When Na₁₄LaTcSi₄O₂₀ (#82) (start: HSE06) is calculated with G₀W₀@HSE06, the excess of the least direct gap over the band gap by G0W0 from HSE06 is 0.00 eV.
We ran G₀W₀@HSE06 on chalcopyrite BeSiAs2 (I-42d) and found that its excess of the least direct gap over the band gap by G0W0 from HSE06 is 0.02 eV.